| compound | symmetry | case | functional | remark | result |
|---|---|---|---|---|---|
| rock-salt magnesia | - | N(O)–V(Mg) center, charge +1, spin 1, about Cs symmetry, nucleus: O with 1 N at 1.30 Å and 4 Mg at 2.16 to 2.45 Å, 1.3 Å from the atom with the most spin | DD-PBE0 on HSE06 geometries | - | ¹⁷O Fermi contact term -20.6 MHz; uniaxial hyperfine constant b of the oxygen-17 nucleus (A∥ = a + 2b) 16.4 MHz; CQ(¹⁷O) -10.1 MHz; net unpaired spin inside the atomic Voronoi polyhedron 0.349 electrons |
| single Al adatom at an A step (with a square microfacet) of Pd(111) | - | - | transition-state theory on r2SCAN+rVV10 with PBEsol's prefactor | this method missed its lab check on barriers; the adatom is metastable, as it's lower once it enters or rearranges the surface; the slab's magnetism may be an artefact; the prefactor is assumed, and may be tenfold off; only a scale, as the barrier is under 3 kT | per-path rate constant for interlayer exchange down the step at 25 °C 3.1e+11 s⁻¹; per-path rate constant for interlayer exchange down the step at 100 °C 5.2e+11 s⁻¹; per-path rate constant for interlayer exchange down the step at 250 °C 9.5e+11 s⁻¹; per-path rate constant for interlayer exchange down the step at 400 °C 1.3e+12 s⁻¹ |
| wurtzite ZnO | P63mc | N on O's site next to Na on Zn's site, charge +2, spin 1, about C1 symmetry, nucleus: Na with 3 O at 2.13 to 2.21 Å and 1 N at 2.77 Å, part of the defect, 2.77 Å from the atom with the most spin | DFT-HSE06 | the isotropic part lacks core polarization | principal ²³Na hyperfine coupling constant (smallest in magnitude) 1.94 MHz; A(²³Na) principal component of intermediate magnitude 2.41 MHz; principal ²³Na hyperfine coupling constant (largest in magnitude) 6.05 MHz |
| GaSb (F-43m) with a substitutional tin concentration of 1.1×10²¹ cm⁻³ (6.25% of the gallium sublattice) | - | periodic doping, neutral charge state, lattice vectors held at pristine r2SCAN+rVV10 values, SOC off | DFT-r2SCAN | not checked against measurements | doping-induced valence band edge shift (aligned at the host cores) -0.068 eV; Bloch character retained by the valence band edge 99 %; VBM weight on Sn 1.5 %; change in CBM energy due to doping, with the host atom cores as reference -0.086 eV; conduction-band-edge spectral weight after doping 97 %; tin character of the conduction band edge 4.3 % |
| pre-reactive complex for the protonolysis reaction Sn(NH2)Cl + NH3 → Sn(NH2)2 + HCl in the gas phase | - | multiplicity: singlet | ωB97X-D3(BJ) | - | distance between the Sn and Cl atoms whose bond is broken in the reaction 2.43 Å; Mayer bond order of the reaction's scissile Sn–Cl bond 0.82; distance between the H and N atoms whose bond is broken in the reaction 1.02 Å; Mayer bond order of the reaction's scissile H–N bond 0.96; Sn–N separation for the bond created by the reaction 2.38 Å; Mayer bond order for the tin–nitrogen bond established in the course of the reaction 0.34 |
| cubic yttrium(III) oxide | - | Ca(Y)–Ge(Y) center, lowest-energy structure taken separately for each charge | DFT-HSE06 | its two charges lie on unlike sites or axes; not checked against measurements | transition level ε(+/0) measured from the VBM 0.96 eV; pressure coefficient of the energy separation from the VBM up to the (+1/0) level -10 meV/GPa; pressure coefficient of the depth of the (+1/0) charge transition level below the conduction band edge 39 meV/GPa |
| single C atom inserted into amorphous Ta36Si14N50 | - | in one cell, at the most stable site, with nearby atoms Si 1.84, Ta 2.16, Ta 2.19, Ta 2.19, Ta 2.25 Å away, without zero-point energy | RPBE on rescaled r2SCAN geometries | not checked against measurements; a most stable site has a host atom moved to another place, and a lower one may have been missed; a learned potential made the glass | solution energy per solute atom at the energetically preferred site, with respect to diamond -0.19 eV |
| NO adsorbed on bare hexagonal La2O3(0001) | - | coverage 0.83 per nm², intact | r2SCAN+rVV10 | - | energy cost of deforming the surface to its adsorbed geometry 0.05 eV; adsorbate deformation energy 0.01 eV; interaction energy of the deformed adsorbate and surface -0.46 eV; nonlocal dispersion contribution to the adsorption energy -0.12 eV; ΔZPE of adsorption 0.03 eV; ω_max of the adsorbate (harmonic) 1826 cm^-1 |
| polar orthorhombic (Pca21) HfO2 with Sr on 6.25% of the cation sites and compensating vacancies on 3.12% of the O sites | - | (111) film at +2% biaxial strain, one quasi-random Hf30Sr2O62 cell, uniform polarization reversal with the polar and spacer layers swapping roles | DFT-PBEsol | the same calculation in r2SCAN+rVV10 missed its lab check; the polar phase is strongly distorted; real films switch at far lower fields | intrinsic Ec from the steepest slope of the path (forward) 6.5 MV/cm; backward-switching intrinsic Ec, from the steepest gradient of the energy–polarization path 6.5 MV/cm |
| gas-phase dissociative ionization e⁻ + Sb(SiMe3)Cl2 → SbCl2 + SiMe3⁺ + 2 e⁻ | - | - | PBE0-D3(BJ)//ωB97X-D3(BJ) | not checked against measurements | thermochemical reaction threshold ΔE(0 K) 8.76 eV |
| film of Hf0.5Zr0.5O2 on SiO2-covered Si(001) | - | O atom (bonded to 1 Si at 1.61 Å and 1 Zr at 1.98 Å with an angle of 145°; 4.9 Å from the defect's centre; 0.4 Å into the amorphous SiO2 from the SiO2/Hf0.5Zr0.5O2 interface nearest the channel's lower face) at interstitial H (charge -1; 2.2 Å into the amorphous SiO2 from the SiO2/Hf0.5Zr0.5O2 interface nearest the channel's lower face) in a stack | HSE06 ΔSCF | atoms' shifts narrowly missed their lab check; one small model of the interface | O 1s BE shift vs. the mean BE inside defect-free a-SiO2 on the channel's top surface -1.63 eV |
| surface-fluorinated (-111)-oriented monoclinic HfO2 (fluorine areal density 18.3 nm⁻²) | - | C atom (bonded to H, 2 C and Mg; C-C 1.42 Å, C-Mg 2.31 Å; one of 5 alike) of intact adsorbed MgCp2, at a coverage of 0.76/nm² | PBEsol ΔSCF on r2SCAN+rVV10 geometries | not checked against measurements; the surface is metastable, as it has a lower form; partly dissociated, with a bond stretched by over 18%; a bond of the surface opens | C 1s binding energy minus that of C bonded to H, 2 C and Mg in gaseous MgCp2 0.57 eV |
| HfZrO4 | Pc | Ga on Hf's site next to La on Hf's site, polar orthorhombic phase, Hf and Zr in alternate (001) planes, charge -1, spin 1/2, about C1 symmetry, nucleus: Zr with 7 O at 2.05 to 2.32 Å, 2.15 Å from the atom with the most spin | DFT-HSE06 | this charge is never the stable one; the isotropic part is numerically unsure by about 3 MHz; the isotropic part lacks core polarization | a_iso(⁹¹Zr) -7.16 MHz |
| O on B's site beside O on N's site in free-standing monolayer h-BN | - | - | DFT-HSE06 | the same atoms are lower as another defect; depends on the cell's size; not checked against measurements | association energy (neutral pair from neutral constituents, energy cost of separating the pair) 6.16 eV |
| IrCl(CO)3 on Al/Ir-terminated IrAl(110) with 15.6 preadsorbed Ir atoms per nm² | - | 1.02 nm² surface supercell | r2SCAN+rVV10//rev-vdW-DF2 | the same calculation in rev-vdW-DF2 missed its lab check on clean surfaces; it may split as it lands | binding energy to the surface (negative if bound) -4.65 eV |
| titanium diboride (TiB2) | No. 191 | Li diffusing by the vacancy mechanism, Ti-substitutional, in a pair with V_Ti, rich limits at Δμi = 0 or zero vacancy formation energy, whichever is reached first, without other compounds | PBEsol on r2SCAN geometries | the same calculation in r2SCAN missed its lab check; may not be converged with the cell's size; diffusion in real samples may be far faster | diffusion activation energy at the equilibrium vacancy concentration under Ti-rich conditions 11.12 eV; diffusion activation energy at the equilibrium vacancy concentration under B-rich conditions 7.73 eV |
| a-InGaZnO (In:Ga:Zn = 1:4:1) | - | O atom (bonded to 1 In, 1 Ga and 1 Zn; 3.41 Å from the defect) at an O vacancy holding two H (charge +2; as one H on metal and a hydroxyl; the missing O was bonded to 1 In, 1 Ga and 1 Zn; nearest metals Ga at 2.0 Å, In at 2.2 Å, Zn at 2.2 Å, Ga at 3.2 Å and Ga at 3.8 Å) | LAK on r2SCAN geometries | such values missed their lab check; a learned potential made the glass | C_Q(¹⁷O) 5.49 MHz |
| Ru(0001) with one fcc-bound H atom per top-layer Ru atom | - | surface Ru atom (bonded to 3 H and 9 Ru, and to Si of the adsorbate; 0.3 Å above the adsorbate-free surface's top heavy atom; one of 2 alike) beside reacted SiH2(NHtBu)2 (turned into C8H23N2Si (with H from the slab, on Ru)), at a coverage of 0.63/nm² | PBEsol ΔSCF on r2SCAN+rVV10 geometries | its lab check passed, but had no case like this; other products may be lower | Ru 3d5/2 BE (vs. EF, one-point calibration to experiment) 279.95 eV; Ru 3d5/2 binding energy shift relative to the substrate peak -0.04 eV |
| hexagonal GaN (P63mc) with Zr substituting for 6.25% of the Ga atoms (2.7×10²¹ cm⁻³) | - | neutral dopants in a periodic supercell, undoped r2SCAN lattice parameters, without SOC | LAK on r2SCAN geometries | not checked against measurements; dopant states pin the Fermi level, so the carrier count is an estimate | mean energy of the lowest minority-spin Zr d level in the conduction band above the valence band edge 4.66 eV; bottom of the lowest-lying minority-spin zirconium d band in the conduction band above the valence-band edge 4.53 eV; minority-spin lowest Zr d band top in the conduction band, referenced to the valence band maximum 4.73 eV; filling of the lowest minority-spin zirconium d level in the conduction band 0.0 %; Zr character of the lowest minority spin Zr d-derived conduction-band level 67 % |
| the reactant complex of the gas-phase protolysis Ta((CH3)3CN)(N(CH3)2)3 + CH3OH → Ta((CH3)3CN)(N(CH3)2)2(CH3O) + HN(CH3)2 | - | singlet | ωB97X-D3(BJ) | - | H–N separation for the bond created by the reaction 2.06 Å; Mayer bond order for the hydrogen–nitrogen bond established in the course of the reaction 0.03 |
| TiAl3 | I4/mmm | Mn migration by the vacancy mechanism, starting from Mn on Al's site and a vacancy of Al, whose lowest pair has Mn moved to Ti's site | RPBE on r2SCAN geometries | - | Mn magnetic moment in the lowest-energy configuration 2.73 μ_B |
| C vacancy with added H near the interface of nitrided SiO2 on the polar faces of 4H-SiC | - | 3.8 Å deep on the 4H-SiC side of interface 1, nitrided SiO2/Si-face 4H-SiC(0001) | DFT-r2SCAN | one site in one model; shallow levels aren't counted; the passivant doesn't stay bonded at the defect; the defect moves or rebonds away from this site | equilibrium defect charge at EF − EV = 0, referenced to the 4H-SiC valence band 3 e; stable charge state for EF at the 4H-SiC conduction band minimum -1 e |
| a-InGaZnO (In:Ga:Zn = 5:1:3) | - | O atom (bonded to 2 In and 2 Zn; to 1 In and 2 Zn without the defect; 3.80 Å from the defect) at an O vacancy holding one H (charge -1; as H on metal; the missing O was bonded to 4 In; nearest metals In at 1.7 Å, In at 1.8 Å, In at 2.2 Å, In at 2.4 Å and Zn at 3.2 Å) | DFT-r2SCAN | such values missed their lab check; a learned potential made the glass; it may ionize in a larger cell; metals trap two of the electrons, and in HSE06 such forms are almost never as stable as charge +1 | C_Q(¹⁷O) -1.33 MHz; EFG asymmetry parameter η 0.84 |
| ZrC | Fm-3m | F migration by the interstitial mechanism, at rest F takes a site of C and pushes that atom out, under 1 bar of F2, as if the solution stayed dilute and no compound formed | PBEsol + harmonic transition-state theory on rescaled r2SCAN geometries and vibrations | not checked against measurements; reaching this path from the most stable site may cost more; beyond the dilute limit, so only a formal value | log10 permeability in atoms/(m·s) at 100 °C -18.8; log10 permeability in atoms/(m·s) at 400 °C -2.3; log10 permeability in atoms/(m·s) at 800 °C 5.4 |